When Na2PdNiH6 [P-3m1] is calculated with MACE-MPA-0 (machine-learned potential), the lowest optical phonon at the zone centre (negative if imaginary) is 76.86 cm⁻¹. We ran DFT-r2SCAN on K2NaZnF6 [I4/m, tetragonal] (remark: doubtful) and found that its lowest optical phonon at the zone centre (negative if imaginary) is 21.58 cm⁻¹. We ran PET-MAD-S 1.6 (machine-learned potential) on HfV2WO10 [P4, tetragonal] and found that its lowest optical phonon at the zone centre (negative if imaginary) is 65.83 cm⁻¹. When TiV4Cr [F-43m, cubic] is calculated with DFT-PBEsol, the lowest optical phonon at the zone centre (negative if imaginary) is 156.8 cm⁻¹.